As on Al's site in wurtzite AlN (P63mc) (charge +1, spin 1/2, about Cs symmetry, nucleus: As with 4 N at 1.92 to 2.04 Å, part of the defect, 2.04 Å from the atom with the most spin) was studied in r²SCAN on HSE06 geometries (remark: this charge is never the stable one), where its net unpaired spin inside the atomic Voronoi polyhedron equals 0.209 electrons.